Calculated properties

Crystal, Space group, lab value, Functional, Effective mass of electrons [m₀]
8H-SiC, P63mc, SiC (phase not stated): electron mass = 0.6 m_e, PBE+D3(BJ), 0.38
Ba₂CaTi₃O₉, P4/mmm, -, vdW-DF-C09, 0.57